formula, symmetry, case, functional, remark, result
AlY₂Mg, P4/mmm, "point defect Y_Al×, vs. pure elements, 32 atoms/cell", r2SCAN+D3(BJ)+SOC, -, E_f 1.89 eV
YB₂C, Pbam, "(010)-oriented surface, 6.8 Å thick layer", MS-PBEl, -, D(E) averaged from about 0.2 eV below to about 0.2 eV above EF 0.335 states/eV per atom
CoYF₅, C2/c, "point defect Co_Y×, 28 atoms per supercell", r²SCAN, -, mean radial shift ⟨Δr⟩ of the defect's first neighbours (negative if inward) -0.019 Å; largest displacement magnitude among host-lattice atoms 0.180 Å
Zr₃O, R-3c, "point defect Bi_Zr, 1-in-24 replacement", r²SCAN, -, D(E) averaged from about 0.4 eV below to about 0.4 eV above EF 0.597 states/eV per atom
BaScCuSe3, Cmcm, "Br substituting for Se (4-fold site), 1 in 18", PET-OMAD-S (machine-learned potential), -, ΔE_sub 0.39 eV
Ni₂RuY₃, P4/mmm, -, r²SCAN, -, D(E) averaged from about 0.2 eV below to about 0.2 eV above EF 0.503 states/eV per atom
In₃TiMg₂S₈, R-3m, "point defect Ca_Mg, 1-in-4 replacement", WC, doubtful: it includes the strain energy of another functional's geometry, ΔE_sub -0.99 eV
PtTaTe₅, Cmcm, -, r2SCAN+D3(BJ), -, cell length a 3.743 Å; b lattice parameter 13.51 Å; lattice parameter c 15.50 Å; mass density 8.593 g/cc; mean NN distance 2.717 Å; average layer spacing d_avg 6.753 Å
Zr4PdAu, P4/mmm, "neutral Au-on-Pd antisite, 24-atom cell", r²SCAN, -, mean radial shift ⟨Δr⟩ of the defect's first neighbours (negative if inward) 0.030 Å; largest displacement magnitude among host-lattice atoms 0.032 Å
Al₃Ga₂PtSc₃, P-62m, "point defect Sc_Al×, 27 atoms per supercell", r²SCAN, -, mean radial shift ⟨Δr⟩ of the defect's first neighbours (negative if inward) 0.044 Å; largest displacement magnitude among host-lattice atoms 0.053 Å
Nb₃TaLi₂Na₂Te₈, Cm, -, PET-MAD-S 1.6 (machine-learned potential), -, bulk modulus B 50 GPa
AgRbCsP, Ama2, -, BLYP, -, heat of formation -0.46 eV/atom
CaMgY2Au4, R-3m, "Cd substituting for Ca, 1 in 4", vdW-DF2, -, D(E) averaged from about 0.4 eV below to about 0.4 eV above EF 0.566 states/eV per atom
AlInSc₂C, P4/mmm, "point defect Cd_In, 1-in-6 replacement", GGA-PBEsol, -, ΔE_sub 0.52 eV
SrCaSi4, P-3m1, "(11-20) surface, 3.9 Å film", GGA-PBEsol, -, surface formation energy 0.88 J/m^2
BiKSSe, R3m, -, WC, -, calculated lowest direct bandgap 1.642 eV